Computed values

At the r²SCAN level, Nb$_{10}$Ge$_{6}$C (No. 162) shows a compression modulus of 197 GPa. At the r²SCAN level, BeZnGe$_{2}$As$_{4}$ (No. 82) shows a compression modulus of 73 GPa. At the r²SCAN level, La5YN5 (C2/m) shows a compression modulus of 105 GPa. According to r2SCAN+rVV10, C26H32N2NiO2S4 (P-1) has a compression modulus of 12 GPa. According to r²SCAN, TiVN (No. 129) has a compression modulus of 242 GPa. At the r2SCAN+rVV10 level, C$_{12}$H$_{19}$NOZn (No. 2) shows a compression modulus of 12 GPa. At the r2SCAN+rVV10 level, C$_{11}$H$_{14}$O$_{4}$ (No. 4) shows a compression modulus of 17 GPa. According to r²SCAN, YRh$_{2}$In (No. 225) has a compression modulus of 142 GPa. At the r2SCAN+rVV10 level, AuF$_{2}$ (No. 64) shows a compression modulus of 52 GPa. At the r²SCAN level, YHfNi$_{2}$As$_{2}$ (No. 194) shows a compression modulus of 138 GPa. According to r²SCAN, Pt$_{2}$CuAl (No. 123) has a compression modulus of 218 GPa. According to r²SCAN, RhF$_{3}$ (No. 62) has a compression modulus of 66 GPa. According to r²SCAN, Hf$_{2}$NiSb (No. 11) has a compression modulus of 135 GPa. According to r²SCAN, Sc$_{2}$InP (No. 166) has a compression modulus of 73 GPa. At the r²SCAN level, La$_{4}$CS$_{3}$ (No. 13) shows a compression modulus of 84 GPa. At the r²SCAN level, LaO$_{2}$ (No. 2) shows a compression modulus of 104 GPa.